Crystal & Case & Functional & Remark & Reaction energy (final less initial state) [eV] \\
\hline
Si dangling bond backed by C_2O in the interface region of SiO$_2$ on the 3C-SiC(001) substrate & 0.8 Å into the 3C-SiC from interface 1, total charge 0, reaction: Si• + H2O → Si-OH + H & r²SCAN+rVV10 & one path at one site in one model; the bonds that change differ from those named; the products have a lower arrangement; not checked against measurements & 1.69 \\
AsGaIn≡As• defect near the interface of Al$_2$O$_3$ on As-ended In$_{0.5}$Ga$_{0.5}$As(001) & 1.4 Å into the In0.5Ga0.5As from interface 2, the lower As-terminated (001) face of In0.5Ga0.5As against Al2O3, total charge 0, reaction: As-H + H2O → As-OH + H2 & HISS & one path at one site in one model; an end point may not be fully relaxed; may include a change elsewhere in the stack; the path dips below its start; not checked against measurements & 1.44 \\
near-interface trivalent germanium (two Ge back bonds, one O back bond), HfO$_2$ on Ge(001) & 0.4 Å into the Ge from interface 2, the lower (001) face of Ge against HfO2, total charge 0, reaction: among the atoms of Ge-H + HF, a step that breaks Ge-H, O-Hf, Hf-O, O-H and Hf-F and forms Ge-F, Hf-O and H-H & HISS & one path at one site in one model; an end point may not be fully relaxed; may include a change elsewhere in the stack; the path dips below its start; not checked against measurements & 1.25 \\
a C dangling bond (backed by three Si) near the interface of Al2O3 on 4H-SiC(0001) & 0.9 Å into the 4H-SiC from interface 2, the C face, (000-1), of 4H-SiC against Al2O3, total charge 0, reaction: C-H + H′2 → C-H′ + HH′ & HSE06 & one path at one site in one model; this method missed its lab check & -0.01 \\